According to PBEsol, a (11-20)-oriented surface of WC-type niobium mononitride in P-6m2, hexagonal (film 4.4 angstroms in thickness) (remark: doubtful: it includes the strain energy of another functional's geometry) has a surface energy of 3.21 J/m2. According to AM05, a (001)-oriented surface of rock-salt scandium mononitride (film 15.7 angstroms in thickness) (remark: doubtful: it includes the strain energy of another functional's geometry) has a surface energy of 1.24 J/m2. At the PET-OMAD-S (machine-learned potential) level, a (010)-oriented surface of PtTiSiGe in Pmc21, orthorhombic (film 19.6 angstroms in thickness) shows a surface energy of 1.62 J/m2. According to PET-OMat-S (machine-learned potential), a (100)-oriented surface of Ti4CS in I-4m2, tetragonal (film 4.5 angstroms in thickness) has a surface energy of 1.06 J/m2. At the PET-OMAD-S (machine-learned potential) level, a (11-20)-oriented surface of MoZrP2 in P-6m2, hexagonal (film 9.9 angstroms in thickness) shows a surface energy of 2.19 J/m2. According to PBE, a (100)-oriented surface of anti-K2NiF4-type Sr4Sb2O (film 12.3 angstroms in thickness) (remark: doubtful: it includes the strain energy of another functional's geometry) has a surface energy of 0.74 J/m2. According to PBEsol, a (110)-oriented surface of rock-salt titanium monocarbide (film 6.1 angstroms in thickness) has a surface energy of 3.87 J/m2. In the lab, TiC (Fm-3m) shows a mean surface energy of 1.19 J/m² (polycrystal). At the PBE level, a (100)-oriented surface of MoW2Si6 in Fmmm, orthorhombic (film 9.1 angstroms in thickness) shows a surface energy of 2.23 J/m2. At the PBEsol level, a (010)-oriented surface of NiFeB2 in P21/m, monoclinic (film 10.6 angstroms in thickness) (remark: doubtful) shows a surface energy of 3.31 J/m2. According to MACE-MPA-0 (machine-learned potential), a (001)-oriented surface of C49 titanium disilicide (film 5.3 angstroms in thickness) has a surface energy of 1.84 J/m2. According to optB86b-vdW, a (110)-oriented surface of hafnium (Hf) in Fm-3m, cubic (film 18.7 angstroms in thickness) (remark: doubtful: it includes the strain energy of another functional's geometry) has a surface energy of 2.00 J/m2. At the PBEsol level, a (11-20)-oriented surface of InBP2 in R3m, rhombohedral (film 3.6 angstroms in thickness) shows a surface energy of 0.25 J/m2.